## orthorhombic Co4Ni5Al [Cmmm, no. 65]
DFT-r2SCAN results
bulk modulus: 210 GPa

## orthorhombic La2RhTaO7 [Imma, no. 74]
DFT-r2SCAN results
shear modulus: 89 GPa
Young's modulus: 230 GPa

## trigonal Na6Ba2SrTe6 [P-3m1, no. 164]
r2SCAN+rVV10 results
density: 3.98 g/cm³
energy above competing phases: 10 meV/atom
cohesive energy: 3.37 eV/atom

## LiBaGaAl2N4 [P42/m]
TASK results
calculated excess of the least direct gap over the band gap in TASK: 0.05 eV

## triclinic Cu2Ti5O11 [P-1, no. 2]
DFT-r2SCAN results
shear modulus: 31 GPa
Young's modulus: 79 GPa

## cubic LuNi4In [F-43m, no. 216]
DFT-r2SCAN results
magnetic moment: 0.0 μB/atom

## tetragonal Zr4AgHg3 [I4/mmm, no. 139]
DFT-r2SCAN results
density: 10.62 g/cm³
energy above competing phases: 24 meV/atom
cohesive energy: 3.56 eV/atom
states at Fermi level: 0.57 per eV per atom

## orthorhombic Hf2BN [Cmcm, no. 63]
DFT-r2SCAN results
magnetic moment: 0.0 μB/atom

## BaIrO3 [Pnma]
DFT-r2SCAN results
formation energy: -1.8 eV/atom

## monoclinic In7As5Te3 [Cm, no. 8]
r2SCAN+rVV10 results
density: 5.67 g/cm³
energy above competing phases: 7 meV/atom
cohesive energy: 3.13 eV/atom

## monoclinic La23RuO24(O2)12 [Pm, no. 6]
DFT-r2SCAN results
density: 6.05 g/cm³
energy above competing phases: 57 meV/atom
cohesive energy: 6.25 eV/atom

## TiVO3 [R3c], (11-20) surface
DFT-r2SCAN results
ionization potential: 4.3 eV

## monoclinic AgCd26Se26At [Cm, no. 8]
HSEsol results
volume: 28 Å³/atom

## tetragonal Ca(BF4)2 [I-4m2, no. 119]
DFT-r2SCAN results
shear modulus: 16 GPa
Young's modulus: 42 GPa

## tetragonal LiPa2TaO8 (111) surface [P-42m, no. 111]
DFT-r2SCAN results
surface energy: 0.7 J/m2

## rhombohedral BN [R3m, no. 160], start: r²SCAN
GW (G₀W₀@r2SCAN) results
calculated band gap: 7.9 eV
experimental value: BN (hexagonal (h-BN), P63/mmc): band gap 5.8 eV (reflection)

## half-Heusler YAuSn
DFT-r2SCAN results
formation energy: -1.0 eV/atom

## CsGaS2-mC64 [C2/c]
DFT-r2SCAN results
density: 3.87 g/cm³
energy above competing phases: -56 meV/atom
cohesive energy: 3.61 eV/atom

## tetragonal ordered In0.9375Ga0.0625N [P-42m, no. 111]
DFT-HSE06 results
calculated band gap: 0.6 eV

## rhombohedral Ba3La4O9 (02-27) surface [R3, no. 146]
DFT-r2SCAN results
surface energy: 0.7 J/m2

## hexagonal Ir3Ga (0001) surface [P63/mmc, no. 194]
DFT-r2SCAN results
work function: 5.0 eV

## Tl7HgRu8O28 [R-3m]
DFT-r2SCAN results
volume: 12 Å³/atom

## trigonal BiAlTeO6 [P-31c, no. 163]
HSEsol results
formation energy: -1.8 eV/atom

## triclinic Bi2Mg6O9 [P-1, no. 2]
r2SCAN+U results
volume: 12 Å³/atom